Computed values

[DFT-PBE] (1 0 0)-oriented Li₂Mg surface [Cmcm], film thickness 4.9 Å: E_surf = 0.48 J/m2
[SCAN] (1 0 0)-oriented Ga₃Al₂As₃Sb₂ surface [I-4m2], film thickness 8.4 Å (remark: doubtful: it includes the strain energy of another functional's geometry): E_surf = 0.66 J/m2